- bixbyite In2O3 [Ia-3], Co on In's site, charge +1, spin 1/2, on the In site with 6 O at a mean 2.18 Å, about S6 symmetry, nucleus: Co with 6 O at 1.94 Å, part of the defect and with the most spin: PBEsol on HSE06 geometries (remark: transition-metal guests' couplings missed their lab check; the orbital term is left out, and may be large) ⁵⁹Co isotropic hyperfine parameter a -94.2 MHz, axial hyperfine interaction constant b for Co-59 (A∥ = a + 2b) 134 MHz
- diamond cubic elemental silicon [Fd-3m, No. 227], substitutional Al dopant complexed with the Co interstitial (Al_Si–Co_i), charge 0, spin 1, about C3v symmetry, nucleus: Co with 1 Al at 2.42 Å and 9 Si at 2.47 to 2.77 Å, part of the defect and with the most spin: HSE (remark: transition-metal guests' couplings missed their lab check; the orbital term is left out, and may be large) ⁵⁹Co isotropic hyperfine parameter a -128 MHz, axial hyperfine interaction constant b for Co-59 (A∥ = a + 2b) 6.49 MHz
- wurtzite GaN [P63mc], interstitial Co, charge +2, spin 3/2, about C3v symmetry, nucleus: Co with 3 N at 2.04 Å and 6 Ga at 2.32 to 2.58 Å, part of the defect and with the most spin: HSE (remark: transition-metal guests' couplings missed their lab check; the orbital term is left out, and may be large) ⁵⁹Co isotropic hyperfine parameter a -133 MHz, axial hyperfine interaction constant b for Co-59 (A∥ = a + 2b) 16.7 MHz